First-principles data

GGA-PBEsol run on Bi2InTeSe3Cl (Cm) finished: enthalpy of formation = -0.48 eV/atom
HSE run on monoclinic RuPSe (P2_1/c), at 3 GPa finished: theoretical energy band gap = 0.96 eV